First-principles data

crystal; functional; remark; adsorption energy at the step's foot, from the free atom (negative if bound) [eV]
a single Pt adatom at an A step (with a square microfacet) of Cu(111); RPBE; "the same calculation in r2SCAN+rVV10 missed its lab check on metal adatoms; the adatom is metastable, as it's lower once it enters or rearranges the surface"; -4.771